[r2SCAN] NaScGeO4 (Pnma): volumetric mass density = 3.66 g/cm3, formation energy ΔE_cp relative to the most competing phases = 77 meV/atom, atomisation energy per atom = 5.47 eV per atom